crystal & symmetry & functional & result \\
\hline
Mg$_{2}$Ir$_{2}$Ge & Immm & r2SCAN meta-GGA & field gradient Vzz (Ir) -36.5 ×10²¹ V/m²; field gradient's asymmetry (Ir) 0.07 \\
AuInAs$_{2}$ & P2/m & r2SCAN meta-GGA & field gradient Vzz (Au) 26.4 ×10²¹ V/m²; field gradient's asymmetry (Au) 0.33; quadrupole coupling size (Au) 349 MHz; highest NQR line (Au) 177 MHz \\